{"formula": "LiZrIrSn", "sg": "F-43m", "xc": "TM", "V/N [Å3/atom]": 16.6}
{"formula": "ZnCaBa2O4", "sg": "Cmmm", "xc": "DFT (PBEsol)", "orientationally averaged electronic relative permittivity εr,∞": 4.728, "mean long-wavelength refractive index": 2.174}